{"compound": "Bi2Mo3O12", "space_group": "P21/c", "system": "interstitial H", "method": "r2SCAN with HSE06 band edges", "no-phonon line energy for hole trapping by the defect in charge state 0 [eV]": 2.87, "Franck–Condon relaxation energy on hole trapping by the 0 charge state [eV]": 0.93, "PL band maximum ħω_max for radiative capture of a VBM hole in charge state 0 [eV]": 1.94, "luminescence band width at 300 K for capture of a hole by the defect with charge 0 [eV]": 0.64}
{"compound": "Cu0.125Ag0.875AlSe2", "space_group": "I-42d, tetragonal", "system": "random substitutional alloy", "method": "HSE06", "calculated band gap Eg [eV]": 2.24}
{"compound": "P2Se2O9", "space_group": "Cc", "system": "neutral O vacancy, site 4a at 0.49 0.11 0.38, O-rich", "method": "r2SCAN", "defect formation energy (no ionic relaxation) [eV]": 2.06, "variation of the total magnetic moment [μB]": 0.0}
{"compound": "WO(P2O7)", "space_group": "C2/m, monoclinic", "system": "substitutional fluorine on the oxygen site (FO), 4i site at (0.01, 0, 0.76), under the growth conditions most favorable for the defect", "method": "r2SCAN+rVV10 with HSE06 band edges", "remark": "further charges may be stable; Its formation energy is below zero at every Fermi level, so either the crystal takes up this defect in bulk, or a competing phase that would limit it isn't listed", "defect formation energy at the valence band maximum (q = +1) [eV]": -2.63, "defect formation energy at the valence band maximum (q = 0) [eV]": -0.12}
{"compound": "BaSrO (Ba content 63.1%)", "space_group": "Fm-3m, cubic", "system": "random substitutional alloy", "method": "r2SCAN", "⟨dNN(Ba–O)⟩ [Å]": 2.74, "⟨dNN(Sr–O)⟩ [Å]": 2.64}
{"compound": "Sr3Al2NbO9", "space_group": "P-3m1, trigonal", "system": "(10-10) face, terminated by half a layer of O over SrAlO, 2 O and SrNbO", "method": "r2SCAN", "shift of the outer O atoms toward the vacuum, relative to the slab midplane [Å]": 0.20}
{"compound": "zinc-blende Ge0.5Si0.5", "system": "substitutional lanthanum on the silicon site (LaSi)", "method": "r2SCAN with HSE06 band edges", "no-phonon line energy for hole trapping by the defect in charge state -1 [eV]": 0.69, "Franck–Condon relaxation energy on hole trapping by the -1 charge state [eV]": 0.25, "mean phonon energy of the q → q + 1 hole-capture transition with q = -1 [meV]": 19, "Huang–Rhys factor (lower bound) for hole capture in the -1 charge state": 13.1, "classical barrier for nonradiative hole capture in charge state -1 [eV]": 0.19, "PL band maximum ħω_max for radiative capture of a VBM hole in charge state -1 [eV]": 0.43}
{"compound": "wurtzite gallium mononitride", "space_group": "P63mc, hexagonal", "system": "defect pair of substitutional boron on the gallium site and substitutional lithium on the gallium site (BGa–LiGa)", "method": "HSE06", "remark": "the host may rearrange around B_Ga–Li_Ga(+2)", "pair binding energy (positive means attraction) for EF at the VBM [eV]": 0.96}
{"compound": "RbVF4·2H2O", "space_group": "C2/c, monoclinic", "system": "(10-1) face, terminated by H over FHO, from the bulk band edges", "method": "r2SCAN+U", "VBM depth below vacuum [eV]": 4.61}
{"compound": "HfZrO4", "space_group": "Pc", "system": "Ta on Hf's site next to a vacancy of Hf, an ordered alloy", "method": "HSE06", "remark": "the host may rearrange around Ta_Hf–v_Hf(0)", "E(0/−1) - E_VBM [eV]": 1.75, "E_CBM - E(0/−1) [eV]": 3.84}
{"compound": "Au2O(SeO3)2", "space_group": "Pba2, orthorhombic", "system": "substitutional nitrogen on the oxygen site (NO), Wyckoff 4c, x = 0.12, y = 0.62, z = 0.36, at equilibrium with the competing phases the host would decompose into", "method": "r2SCAN+rVV10 with HSE06 band edges", "defect formation energy at the valence band maximum (q = +1) [eV]": 4.05, "defect formation energy at the valence band maximum (q = 0) [eV]": 4.43, "defect formation energy at the valence band maximum (q = -1) [eV]": 6.42}
{"compound": "zinc-blende ZnSe", "system": "argon interstitial migration, net charge 0", "method": "r2SCAN", "remark": "this method missed its lab check", "E_mig for diffusion in three dimensions [eV]": 0.57}